First-principles data

GaAlCu2O4 (P-3m1, #164) / DFT (PBE) (remark: doubtful) / hole mass (harmonic mean over directions) 3.687 m_e
InSc2Y2N5 (R3m, #160), -4.5% isotropic strain within the (11-20) plane / AM05 / hole mass (harmonic mean over directions) 0.731 m_e / energy relative to the unstrained cell 68.49 meV/atom / mean in-plane stress, positive in tension -20.23 GPa